Compound	System	Functional	Remark	Initial-state ΔBE(O 1s) vs. the O mean in the defect-free film [eV]	Initial-state ΔBE(O 1s) vs. the same atom without the defect [eV]
a-InGaZnO4 (cooling rate 270 K/ps)	O atom (bonded to 1 Ga and 3 Zn; 3.07 Å from the defect) at an O vacancy (charge 0; the missing O was bonded to 2 In and 2 Zn; nearest metals Zn at 1.7 Å, In at 1.9 Å, In at 2.1 Å, Zn at 2.6 Å and Zn at 3.2 Å)	r²SCAN	not checked against measurements; a learned potential made the glass; with the core hole its sign may differ	0.33	0.00
non-crystalline In–Ga–Zn oxide with [In]:[Ga]:[Zn] = 4:2:3	O atom (bonded to 3 In and 1 Ga; 2.97 Å from the defect) at interstitial H (charge -1; as H on metal; nearest metals In at 1.7 Å, In at 2.4 Å, In at 3.1 Å, Zn at 3.3 Å and Zn at 3.6 Å)	r²SCAN	not checked against measurements; a learned potential made the glass; usually not the lowest form at this charge; without the cell's charged background, about 0.2 eV higher per unit of positive charge; with the core hole its sign may differ	-0.01	-0.27
amorphous In-Zn oxide (In:Zn = 5:1)	O atom (bonded to 2 In and 2 Zn; 2.93 Å from the defect) at an O vacancy (charge +2; the missing O was bonded to 4 In; nearest metals In at 2.1 Å, In at 2.2 Å, In at 2.4 Å, In at 2.8 Å and In at 3.6 Å)	r²SCAN	not checked against measurements; a learned potential made the glass; without the cell's charged background, about 0.2 eV higher per unit of positive charge; with the core hole its sign may differ	0.03	-0.03
non-crystalline In–Ga–Zn oxide with [In]:[Ga]:[Zn] = 2:1:2	O atom (bonded to 1 In, 1 Ga and 1 Zn; 3.54 Å from the defect) at interstitial H (charge -1; as a hydroxyl; nearest metals Zn at 2.6 Å, In at 2.7 Å, In at 2.7 Å, Zn at 2.9 Å and In at 2.9 Å)	r²SCAN	not checked against measurements; a learned potential made the glass; it may ionize in a larger cell; metals trap two of the electrons, and in HSE06 such forms are almost never as stable as charge +1; without the cell's charged background, about 0.2 eV higher per unit of positive charge; with the core hole its sign may differ	-0.17	-0.09
non-crystalline In–Ga–Zn oxide with [In]:[Ga]:[Zn] = 1:3:2	O atom (bonded to 1 In, 1 Ga and 1 Zn; 3.19 Å from the defect) at an O vacancy holding one H (charge +1; as H on metal; the missing O was bonded to 2 In, 1 Ga and 1 Zn; nearest metals In at 2.1 Å, In at 2.2 Å, Ga at 2.2 Å, Zn at 2.6 Å and Zn at 3.6 Å)	r²SCAN	not checked against measurements; a learned potential made the glass; without the cell's charged background, about 0.2 eV higher per unit of positive charge; with the core hole its sign may differ	-0.17	0.09